compound & symmetry & functional & anisotropic Eliashberg T$_c$ [K] \\
\hline
As2 Cu1 Y1 & P4/nmm & anisotropic Eliashberg theory in PBEsol & 2.7 \\